| Crystal | Space group | Theory | Remark | Highest phonon wavenumber at q = 0 (without LO–TO splitting) [1/cm] |
|---|---|---|---|---|
| tetragonal AgY₂Mg | P4/mmm, No. 123 | DFT-PBEsol | without LO-TO splitting | 229 |
| orthorhombic PdHf₂Si₂ | Immm, No. 71 | DFT-PBEsol | without LO-TO splitting | 465 |